First-principles data

According to r2SCAN, the (01-12) surface of SrCd(CO3)2 in R-3 has a surface energy of 0.55 J/m2.
At the r2SCAN+rVV10 level, the (201) surface of beta-BiI in C2/m shows a surface energy of 0.15 J/m2.
At the r2SCAN level, the (100) surface of orthorhombic CaZrO3 in Pnma shows a surface energy of 1.38 J/m2.
At the r2SCAN level, the (10-14) surface of LiLa2FeO6 in R-3 shows a surface energy of 1.13 J/m2.
According to r2SCAN, the (110) surface of MgCdZn2Se4 in I-42m has a surface energy of 0.43 J/m2.
According to r2SCAN, the (211) surface of cubic perovskite SrSiO3 has a surface energy of 0.52 J/m2.
According to r2SCAN, the (10-10) surface of α-Ti3SiC2 has a surface energy of 2.07 J/m2.
According to r2SCAN+rVV10, the (110) surface of kesterite Cu2ZnSiTe4 has a surface energy of 0.56 J/m2.
At the r2SCAN+U level, the (001) surface of orthorhombic YFeO3 shows a surface energy of 1.49 J/m2.
According to r2SCAN, the (100) surface of Na2MgBr4 in Cmmm has a surface energy of 0.22 J/m2.
At the r2SCAN level, the (100) surface of FeRh6B3 in Cm shows a surface energy of 2.07 J/m2.
At the r2SCAN+rVV10 level, the (001) surface of Sr3Ga2O6 in I4/mmm shows a surface energy of 0.90 J/m2.
At the r2SCAN level, the (10-10) surface of ZrTe in P-6m2 shows a surface energy of 1.29 J/m2.
According to r2SCAN, the (110) surface of ZrWO4 in P-1 has a surface energy of 1.55 J/m2.
At the r2SCAN level, the (20-23) surface of Ti2Mn3Si in P6_3/mmc shows a surface energy of 2.32 J/m2.
According to r2SCAN, the (010) surface of BaRh5As3 in Cmcm has a surface energy of 1.30 J/m2.